Simulation summary

Ni(111) (clean surface), surface Ni atom (bonded to 9 Ni, and to Cl and Mo of the adsorbate; 0.1 Å above the adsorbate-free surface's top heavy atom; one of 2 alike) beside the adsorbed product of the step MoCl5 → MoCl4* + Cl*, coverage 1.20 per nm²; RPBE ΔSCF on r2SCAN+rVV10 geometries (remark: its lab check passed, but had no case like this; its calibration, in a metal, may not carry over; the product may have lower forms; about the mean of a spin-split line); binding energy of the Ni 2p3/2 photoemission line (zero at the Fermi level, calibrated using one measured line): 851.95 eV
single H adatom on bare α-quartz SiO2(0001), closed by siloxane bridges; r2SCAN+rVV10 (remark: this method missed its lab check on barriers); hopping barrier along the easiest diffusion direction: 0.010 eV
ZB AsGa, N interstitial defect, net spin 0 μB at charge +1 and 1 μB at charge 0, in a metastable form at charge +1; HSE06 (remark: such barriers missed their lab check, and real ones can be far lower); classical electron capture barrier at charge +1 from the configuration coordinate diagram: 2.37 eV; classical hole-capture energy barrier from the crossing of the configuration-coordinate curves, initial charge 0: 0.02 eV; Marcus barrier for valence-band hole capture by the 0 charge state: 0.02 eV
diamond(111) with H on all top C atoms, one apiece, etch step (*C)2CH2 + H(g) → (*C)CH3 + *C• (H• breaking the C-C back bond; once the site has reacted with 1 H2), 0.88 nm² cell; r2SCAN+rVV10 (remark: this method missed its lab check on barriers; its electronic state is in doubt; semilocal DFT tends to lower or remove radicals' barriers); energy barrier for the back reaction: 2.33 eV
beryllium-doped Si3Ge (P-4m2) containing 7.5×10²⁰ cm⁻³ of substitutional Be_Si (2.08% of that sublattice), ordered alloy, periodic array of neutral dopants, site beside 2 Si and 2 Ge, at the undoped r2SCAN lattice, site symmetry mm2, no spin-orbit coupling; TASK on r2SCAN geometries (remark: not checked against measurements; another form is close in energy, and other methods may prefer it); distance of E_F below the VB edge (undoped host, equal number of holes, jellium countercharge): 0.477 eV
[Ni(NH3)(H2O)5]3+ cation in aqueous media, octahedral, doublet; B3LYP-D4/C-PCM with no outer waters; O–H distance for the bond involving the most positive hydrogen atom: 0.977 angstrom; ZPE: 443.8 kJ/mol; coordination number of nickel: 6
hydroxylated monoclinic HfO2 (001) facet with 7.6 μ-OH groups per nm², O atom (bonded to 2 H, and to Hf of the surface; donating 2 H bonds to O) of intact adsorbed H2O, coverage 0.95 per nm²; HSE06 ΔSCF on r2SCAN+rVV10 geometries (remark: its lab check passed, but had no case like this); E_B(O 1s) (adsorbate-free surface E_vac = 0, calibrated to one experimental line): 538.97 eV; binding energy offset of the oxygen 1s photoemission peak from the substrate's own peak: 3.66 eV
a shorted capacitor of polar (Pca21) Hf0.5Zr0.5O2 (001) between W(110) electrodes, 8 cation planes thick, ordered alloy, bcc W strained to fit the film, abrupt single-domain model, polarization counted from cubic fluorite, with 1/6 O removed for each outermost cation at its top interface, polarized away from the top interface; RPBE on r2SCAN+rVV10 geometries (remark: not checked against measurements); electric field across the film thickness (negative when opposing the polarisation): 2.9 MV/cm
elementary step HCHO* → HCO* + H* on F-covered Mo(110) with 10.7 preadsorbed F atoms per nm², 1.12 nm² cell; rev-vdW-DF2 (remark: this method missed its lab check on clean surfaces' barriers; the layer has a lower arrangement that the search missed; the layer rearranges into a higher form than its reference, and a lower one may exist; any barrier to entering the layer is left out); saddle-point energy with respect to the gaseous reactant: -1.62 eV
cleavage of Si-O in Si(CH2NH2)(OH)2-OSiH3(aq) under acid hydrolysis by H3O⁺, cluster model of a low-k dielectric film or silane monolayer, 3 further explicit waters, etchant at 1 mol/L, associative path; r2SCAN-D4/SMD//B3LYP-D4 (remark: this method missed its lab check); ΔG_RC relative to isolated reactants (T = 25 °C): -46.9 kJ/mol; free energy of the adduct intermediate relative to the isolated reactants at 25 °C: 16.9 kJ/mol; ΔG of the product complex vs. separated reactants (25 °C): -34.6 kJ/mol
product complex of the gas-phase ligand exchange Ti(N(CH3)2)4 + Al(CH3)2Cl → Ti(N(CH3)2)3Cl + Al(N(CH3)2)(CH3)2, singlet; ωB97M-V//ωB97X-D3(BJ) (remark: not checked against measurements); ΔH_298 with respect to the isolated reactants: -158.2 kJ/mol
hydroxylated monoclinic ZrO2 (-111) facet with 4.5 μ-OH groups per nm², F atom (bonded to C, and to Zr of the surface) of intact adsorbed octafluorocyclobutane, coverage 0.75 per nm²; r2SCAN on r2SCAN+rVV10 geometries; ground-state Bader charge of F: -0.67 e; final-state Bader charge of F, including the core-hole charge: 0.04 e; change in adsorbate Bader electron population from the ground state to the core-hole state (overestimates electron transfer): 0.07